formula, case, theory, remark, result
"HfO₂ (polar orthorhombic, No. 29) doped with Y and Ta on 12.5% and 12.5% of the cation sites respectively", "unstressed, one Hf₂₄Y₄Ta₄O₆₄ special quasi-random structure, single-domain, long axis labelled 1, positive 3 along the polarization relative to the fluorite parent phase", DFT (LDA), not checked against measurements, piezoelectric coefficient e33 -1.59 C/m2; piezoelectric coefficient e31 -1.37 C/m2; piezoelectric coefficient e32 -1.36 C/m2; piezoelectric coefficient e15 -0.17 C/m2; piezoelectric coefficient e24 0.77 C/m2
In-doped wurtzite AlN with In on 8.33% of cation sites, "(0001) film, biaxial strain ε = +2%, one Al₄₄In₄N₄₈ quasirandom cell, no domain walls", DFT (LDA), not checked against measurements, "piezoelectric coefficient e33 1.95 C/m2; piezoelectric coefficient e31 -0.55 C/m2; piezoelectric coefficient e15 -0.25 C/m2; substrate-clamped piezoelectric coefficient (e31,f) -1.24 C/m2"
"Hf₀.₅Zr₀.₅O₂:Ba (Pca2₁, 3.12% cation-site substitution, 1.56% of O sites vacant for charge balance)", "unstressed, one Zr₁₆Hf₁₅BaO₆₃ special quasi-random structure, single-domain, long axis labelled 1, positive 3 along the polarization relative to the fluorite parent phase", DFT-HSE06, not checked against measurements, piezoelectric coefficient e33 -1.32 C/m2; piezoelectric coefficient e31 -1.95 C/m2; piezoelectric coefficient e32 -1.73 C/m2; piezoelectric coefficient e15 -0.35 C/m2; piezoelectric coefficient e24 0.50 C/m2
Gd-doped wurtzite GaN with Gd on 16.7% of cation sites, "(0001) film, biaxial strain ε = -3%, one Ga₄₀Gd₈N₄₈ quasirandom cell, no domain walls", DFT (LDA), not checked against measurements, "piezoelectric coefficient e33 0.57 C/m2; piezoelectric coefficient e31 -0.70 C/m2; piezoelectric coefficient e15 -0.58 C/m2; substrate-clamped piezoelectric coefficient (e31,f) -0.92 C/m2"
polar orthorhombic (Pca21) Hf0.5Zr0.5O2 with N on 1.56% of the anion sites and F on 1.56% of the anion sites, "unstressed, one Hf₁₆Zr₁₆O₆₂NF special quasi-random structure, single-domain, long axis labelled 1, positive 3 along the polarization relative to the fluorite parent phase", DFT-PBEsol, not checked against measurements, piezoelectric coefficient e33 -1.30 C/m2; piezoelectric coefficient e31 -1.49 C/m2; piezoelectric coefficient e32 -1.53 C/m2; piezoelectric coefficient e15 -0.24 C/m2; piezoelectric coefficient e24 0.69 C/m2
Y-doped wurtzite Al₀.₆₇Sc₀.₃₃N with Y on 16.7% of cation sites, "(0001) film, biaxial strain ε = -2%, one Al₂₄Sc₁₆Y₈N₄₈ quasirandom cell, no domain walls", r2SCAN+rVV10, not checked against measurements, "piezoelectric coefficient e33 2.32 C/m2; piezoelectric coefficient e31 -0.82 C/m2; piezoelectric coefficient e15 -0.41 C/m2; substrate-clamped piezoelectric coefficient (e31,f) -2.37 C/m2"
O-deficient orthorhombic Pca2_1 Hf₀.₅Zr₀.₅O₂ with uncompensated vacancies on 3.12% of the O sites, "film orientation (111), biaxial strain +2%, alloy model: one Hf₁₆Zr₁₆O₆₂ SQS, domain state: single, tensor axes: 1 = long axis, 3 = P direction from the fluorite reference", DFT-r2SCAN, not checked against measurements, piezoelectric coefficient e33 -1.70 C/m2; piezoelectric coefficient e31 -2.59 C/m2; piezoelectric coefficient e32 -1.83 C/m2; piezoelectric coefficient e15 -0.44 C/m2; piezoelectric coefficient e24 0.67 C/m2
Mg-Ta co-doped wurtzite GaN with 8.33% Mg and 4.17% Ta on the cation sites, "fully relaxed, single Ga₄₂Mg₄Ta₂N₄₈ SQS, single domain", DFT-HSE06, not checked against measurements, "piezoelectric coefficient e33 0.90 C/m2; piezoelectric coefficient e31 -0.40 C/m2; piezoelectric coefficient e15 -0.27 C/m2; substrate-clamped piezoelectric coefficient (e31,f) -0.66 C/m2"